First-principles data

the Si monovacancy on C11b MoSi2(101) with Si termination (lowest-energy termination, no surface reconstruction) was studied in PBEsol + transition-state theory with r2SCAN vibrations (remark: the same calculation in r2SCAN missed its lab check on pure metals' adatoms; this ideal face wouldn't be stable in equilibrium), where its log10 of the defect's own diffusion coefficient in cm²/s at 300 °C (across [010]) equals -14.4. Within RPBE + transition-state theory with r2SCAN vibrations, the Si adatom on Ni/Si-terminated δ-Ni2Si(001) (lowest-energy termination, no surface reconstruction) (remark: the same calculation in r2SCAN missed its lab check on pure metals' adatoms; its lowest form is Ni vacancy plus Si adatom plus Ni adatom; this ideal face wouldn't be stable in equilibrium) is found to have a log10 of the defect's own diffusion coefficient in cm²/s at 300 °C (along [010]) of -6.8, a log10 of the surface mass-transport diffusivity δD in cm³/s at 100 °C (along [010], stoichiometric crystal) of -26.6, a log10 of the surface mass-transport diffusivity δD in cm³/s at 300 °C (along [010], stoichiometric crystal) of -20.9 and a log10 of the surface mass-transport diffusivity δD in cm³/s at 400 °C (along [010], stoichiometric crystal) of -19.3. Within PBEsol + transition-state theory with r2SCAN vibrations, the Re self-interstitial (Re_i) in Al6Re intermetallic (Cmcm) (remark: the same calculation in r2SCAN missed its lab check on diffusion in compounds; a lower path may exist) is found to have a log10 of the defect's own diffusion coefficient in cm²/s at 300 °C (along b) of -14.9. Si–vacancy pair on the W sublattice in tungsten silicide WSi2 (I4/mmm) was studied in r2SCAN + transition-state theory with r2SCAN vibrations (remark: this method missed its lab check on diffusion in compounds; a lower path may exist), where its log10 of the defect's own diffusion coefficient in cm²/s at 300 °C (in the basal plane) equals -43.1. Within PBEsol + transition-state theory with r2SCAN vibrations, the Hf self-interstitial (Hf_i) in Al3Hf intermetallic (I4/mmm) (D0_22 structure) (remark: the same calculation in r2SCAN missed its lab check on diffusion in compounds; its lowest form is Hf on Al's site plus Al interstitial; a lower path may exist) is found to have a log10 of the defect's own diffusion coefficient in cm²/s at 300 °C (in the basal plane) of -16.6.